Simulation summary

InGa3As2Sb2 (space group R3m, no. 160), -1.5% biaxial strain in the (11-20) plane by DFT-r2SCAN (remark: without LO-TO splitting) => highest optical phonon frequency at Γ 262 cm^-1
Mg2SeTe (space group R-3m) by HSEsol => computed E_g^dir 2.047 eV
Eu2O2Se (space group P-3m1, no. 164) by SCAN+rVV10 => density of states within about 0.2 eV of the Fermi energy 0.889 states/eV per atom, spin polarization around the Fermi energy 96.39 %, maximum spin magnetic moment on a single atom 6.125 μB
ScRuCo2C (space group P4/mmm), -1% biaxial strain in the (001) plane by DFT-HSE06 => magnetic moment per atom 0.48 μ_B/atom